formula	symmetry	case	method	remark	result
HCN(ads) → CN(ads) + H(ads) on Al-terminated NiAl(100)	-	-	r2SCAN+rVV10//rev-vdW-DF2	the same calculation in rev-vdW-DF2 missed its lab check	activation energy from the adsorbed reactant 1.15 eV; transition-state energy relative to the gas-phase reactant -1.41 eV
Ir(111) + 1/4 ML O (fcc hollows, 2×2)	-	gain peak (mostly the antisymmetric C-H stretch of CH3 bonded to Pt; the higher in wavenumber of 2 such) in the infrared difference spectrum (after less before, reacting groups only, field normal to the surface, 20 cm-1 line width) of the step Pt(MeCp)Me3 → C9H15Pt* + H* (Pt(MeCp)Me3 dissociates at a C-H bond of the ring's methyl), computational cell 1.0 nm² in area	r2SCAN+rVV10	not checked against measurements; the product may have lower forms	per-cell gain in infrared absorption intensity, given as that of one equally tall line 17 km/mol
Hf monomer at a close-packed step on Al(100)	-	-	r2SCAN+rVV10	this method missed its lab check on metal adatoms; one such structure, met by chance	ΔE_ads relative to the free atom, after incorporation into or rearrangement of the surface -6.751 eV
BPSG oxide with atomic ratios B/Si = 3/14 and P/Si = 2/14 (simulation cell Si28B6P4O75)	-	reaction P=O + H2 → P(H)-OH of one molecule with one P=O bond, at one 1.46 Å bond picked for a low transition state, with the attacked P bonded to O at 1.46, O at 1.55, O at 1.57 and O at 1.57 Å, and the double bond's O to 1 P	r2SCAN+rVV10	this method missed its lab check on reaction energies; the glass is a bond-switching model	G(products) − G(reactants) at 25 °C with each gas at 1 bar 1.60 eV; G(products) − G(reactants) at 400 °C with each gas at 1 bar 2.08 eV; G(products) − G(reactants) at 900 °C with each gas at 1 bar 2.72 eV
Al(N(CH3)2)2(iPr-amd) adsorbed on Al/Cu-terminated η2-CuAl(001) (axes b < c < a)	-	iPr-amd: N,N'-diisopropylacetamidinate	r2SCAN+rVV10//rev-vdW-DF2	the same calculation in rev-vdW-DF2 missed its lab check	surface binding energy of the adsorbate, Eb (negative if bound) -2.85 eV; E_form using solid Al and CH4, NH3 and H2 gases as references 7.29 eV
Pt	Fm-3m	{100}-microfaceted close-packed step (A step) on the (111) surface, single-layer height, without reconstruction	PBEsol	the same calculation in r2SCAN+rVV10 missed its lab check	step energy ratio β/β_B (per unit length, B = close-packed step with a triangular microfacet) 1.32; step formation energy β per unit length extrapolated to infinite terrace width from 6.4–13.6 Å wide terraces 130.7 meV/Å
interstitial Mo in amorphous GeS2	-	charge state +4, EF at midgap, averaged over the lowest-energy site of each cell	HSE06 on r2SCAN geometries	not checked against measurements; a learned potential made the glass; the guest binds to a flaw of the glass in some cells	E_sol (ref. free Mo atom) -0.85 eV
monoclinic HfO2	-	La_{Hf}-Ta_{Hf} complex, charge +1, spin 1/2, about C1 symmetry, nucleus: Ta with 7 O at 1.89 to 2.23 Å, part of the defect, 3.91 Å from the atom with the most spin	r2SCAN on HSE06 geometries	transition-metal guests' couplings missed their lab check; the isotropic part lacks core polarization; in a test radical the isotropic part was over 25% off the all-electron value	A_dip(¹⁸¹Ta) (A∥ = A_iso + 2A_dip) 0.09 MHz